We ran r²SCAN+rVV10 with HSE06 band edges on Sn replacing In in ordered In0.75Al0.25As (P-43m, cubic) (alloy with an ordered atomic arrangement) (remark: this method missed its lab check) and found that its highest stable defect charge state is 1 e and its lowest stable defect charge state is 0.00 e.
When the reaction Ru(CH2CHCHCH2)(PhEt)* + O* → Ru(CH2CHCHCH2)* + cyclo[C(CH2CH3)CH(O)CHCHCHCH]* on Ru(10-15) (PhEt: ethylbenzene) is calculated with r²SCAN+rVV10//rev-vdW-DF2 (remark: this method puts whole depositions too far uphill), the ΔrE for separately adsorbed species is -0.28 eV.
We ran r²SCAN ΔSCF on a Ga atom (with a share of the trapped electrons; neighbours O at 1.88, 1.89 and 1.91 Å; nearest metal In at 2.79 Å; 3.29 Å from the defect) at interstitial H (charge -1; as a hydroxyl; nearest metals Ga at 2.6 Å, Zn at 2.6 Å, Zn at 2.8 Å, In at 2.9 Å and In at 3.1 Å) in amorphous-phase InGaZnO4 (remark: not checked against measurements; a learned potential made the glass; metals trap two of the electrons, and in HSE06 such forms are almost never as stable as charge +1; without the cell's charged background, about 0.2 eV higher per unit of positive charge) and found that its Ga 2p core-level shift (CLS) from the mean Ga binding energy in the pristine film is -0.50 eV.
We ran one-shot HSE06 on r²SCAN+rVV10 orbitals and geometries on an unsupported 8-cation-layer HfO2 (100) slab cleaved from the tetragonal P42/nmc phase (indexing cell 3.6 Å × 3.6 Å × 5.2 Å, O-to-NH substitution density of 3 per 37 Å² per side) (remark: not checked against measurements; it may have no barrier to the lower form; sensitive to the arrangement of H; only metastable; the k-mesh can miss a band edge) and found that its two-surface average ionization energy (IE) is 5.29 eV, its E_vac − E_CBM averaged over both faces is 0.85 eV and its theoretical band gap Eg (counting any surface states) is 4.44 eV.